Simulation summary

With r2SCAN on HSE06 geometries, we obtain for the vacancy–aluminum complex (V_O–Al_Zr) in m-zirconia (charge 0, spin 1/2, on the O site with 3 Zr at a mean 2.09 Å, about C1 symmetry, nucleus: O with 4 Zr at 2.16 to 2.28 Å, 2.23 Å from the atom with the most spin) a quadrupole coupling eQVzz/h of ¹⁷O of -0.54 MHz and a net spin on the atom (in its Voronoi cell) of 0.011 electrons. Calculations on the silicon–niobium complex (Si_Hf–Nb_Hf) in monoclinic hafnium oxide (P2₁/c, monoclinic) (charge -2, spin 1/2, about C1 symmetry, nucleus: O with 3 Hf at 2.07 to 2.15 Å, 6.22 Å from the atom with the most spin) with r2SCAN on HSE06 geometries (remark: may be spin-contaminated) yield a quadrupole coupling eQVzz/h of ¹⁷O of 0.86 MHz and a net spin on the atom (in its Voronoi cell) of -0.039 electrons. With r2SCAN on HSE06 geometries, we obtain for a substitutional zinc impurity at the tin site in cassiterite (tin dioxide) (charge +2, spin 2, about C2v symmetry, nucleus: O with 2 Sn at 2.16 Å and 1 Zn at 2.33 Å, with the most spin, mean of 2 alike) (remark: a lower, rearranged state exists) a quadrupole coupling eQVzz/h of ¹⁷O of -13.1 MHz and a net spin on the atom (in its Voronoi cell) of 0.879 electrons. With r2SCAN on HSE06 geometries, we obtain for the silicon–nitrogen complex (Si_Al–N_O) in theta-alumina (charge +1, spin 1/2, on the Al site with 4 O at a mean 1.77 Å and the O site with 3 Al at a mean 1.79 Å, about C1 symmetry, nucleus: O with 3 Al at 1.76 to 1.88 Å, 2.73 Å from the atom with the most spin) a quadrupole coupling eQVzz/h of ¹⁷O of 2.74 MHz and a net spin on the atom (in its Voronoi cell) of 0.017 electrons. Calculations on a substitutional molybdenum impurity at the titanium site in rutile titanium dioxide (charge +1, spin 1/2, about Cs symmetry, nucleus: O with 3 Ti at 1.95 Å, 5.44 Å from the atom with the most spin, mean of 2 alike) with r2SCAN on HSE06 geometries (remark: its structure isn't quite that of the measured centre) yield a quadrupole coupling eQVzz/h of ¹⁷O of 1.31 MHz and a net spin on the atom (in its Voronoi cell) of 0.000 electrons. With DD-PBE0 on HSE06 geometries, we obtain for the nitrogen–nitrogen complex (N_O–N_O) in C-type yttrium oxide (charge +2, spin 1, about C2 symmetry, nucleus: O with 4 Y at 2.22 to 2.35 Å, 3.03 Å from the atom with the most spin, mean of 2 alike) (remark: the sign means little, as η is near 1) a quadrupole coupling eQVzz/h of ¹⁷O of 0.50 MHz. Calculations on a substitutional silver impurity at the magnesium site in magnesium oxide (charge 0, spin 1/2, about D4h symmetry, nucleus: O with 5 Mg at 1.99 to 2.12 Å and 1 Ag at 2.26 Å, 2.26 Å from the atom with the most spin, mean of 4 alike) with r2SCAN on HSE06 geometries yield a quadrupole coupling eQVzz/h of ¹⁷O of -0.98 MHz and a net spin on the atom (in its Voronoi cell) of 0.045 electrons. With r2SCAN on HSE06 geometries, we obtain for a substitutional platinum impurity at the germanium site in argutite (germanium dioxide) (charge +1, spin 1/2, about D2h symmetry, nucleus: O with 3 Ge at 1.88 to 1.90 Å, 3.92 Å from the atom with the most spin, mean of 8 alike) a quadrupole coupling eQVzz/h of ¹⁷O of 7.78 MHz and a net spin on the atom (in its Voronoi cell) of 0.006 electrons. Calculations on a substitutional chromium impurity at the hafnium site in HZO (Pc, monoclinic) (polar orthorhombic phase, Hf and Zr in alternate (001) planes, charge -1, spin 3/2, about C1 symmetry, nucleus: O with 1 Cr at 2.05 Å, 1 Zr at 2.12 Å and 1 Hf at 2.13 Å, 2.05 Å from the atom with the most spin) with HSE06 hybrid DFT (remark: the sign means little, as η is near 1) yield a quadrupole coupling eQVzz/h of ¹⁷O of -2.46 MHz and a field-gradient asymmetry η of 0.97. Calculations on Si on Hf's site next to Ti on Hf's site in HfSiO4 (I41/amd) (charge -1, spin 1/2, about Cs symmetry, nucleus: O with 2 Si at 1.64 to 1.69 Å, 2.84 Å from the atom with the most spin) with r2SCAN on HSE06 geometries yield a quadrupole coupling eQVzz/h of ¹⁷O of -7.34 MHz and a net spin on the atom (in its Voronoi cell) of 0.022 electrons. With r2SCAN on HSE06 geometries, we obtain for the lithium–hafnium complex (Li_Ga–Hf_Ga) in monoclinic gallium oxide (charge +1, spin 1, on the Ga site with 4 O at a mean 1.84 Å and the Ga site with 6 O at a mean 2.00 Å, about C1 symmetry, nucleus: O with 1 Li at 1.94 Å and 2 Ga at 2.01 to 2.02 Å, with the most spin) a quadrupole coupling eQVzz/h of ¹⁷O of -13.4 MHz and a net spin on the atom (in its Voronoi cell) of 0.856 electrons. With r2SCAN on HSE06 geometries, we obtain for the sulfur–magnesium complex (S_O–Mg_Si) in low quartz (silica) (charge -1, spin 1/2, about C1 symmetry, nucleus: O with 2 Si at 1.61 Å, 3.45 Å from the atom with the most spin) a quadrupole coupling eQVzz/h of ¹⁷O of -5.20 MHz and a net spin on the atom (in its Voronoi cell) of 0.006 electrons.